According to GGA-PBE, Al1 In1 in P4/mmm, #123 (+4.5% uniaxial deformation along [001], cell otherwise fixed) has a lowest optical-branch frequency at the BZ center (negative for an imaginary mode) of 82.29 cm^-1.